{"compound": "the aqueous cleavage of the Ti-O bond of Ti(OH)3-OSi(OH)3 (a cluster model of a silicate of Ti) by H2O2 (keeping its O-O bond)", "system": "3 further explicit waters, etchant at 1 mol/L, a path on which the metal first binds the new group", "method": "ωB97M-V/SMD//B3LYP-D4", "remark": "this method missed its lab check; the change with temperature is unreliable; a lower path may exist; the metal has fewer neighbors than in many solids, so may react far more easily than its film; the metal may hold too few waters; ωB97M-V's barriers on metals are below measured ones; forms with a further bridge, which can be much lower, were left out", "free energy of activation ΔG_act (80 °C, max. rise from reactants or any prior minimum) [kJ mol⁻¹]": 57.0, "log10 k (Eyring, per bond, k in s⁻¹, 80 °C, 1 M etchant)": 4.4}
{"compound": "Si-Si bond breaking in Si(OSiH₃)(SiH₃)₂-SiH₃ (cluster model of Si with a native oxide overlayer, etchant: OH⁻, solvent: water)", "system": "3 extra explicit H2O, [etchant] = 1 M, associative pathway", "method": "ωB97M-V/SMD//B3LYP-D4", "remark": "this method missed its lab check; the change with temperature is unreliable; rough, as its top isn't a saddle", "free energy of activation ΔG_act (80 °C, max. rise from reactants or any prior minimum) [kJ mol⁻¹]": 44.4, "log10 k (Eyring, per bond, k in s⁻¹, 80 °C, 1 M etchant)": 6.3}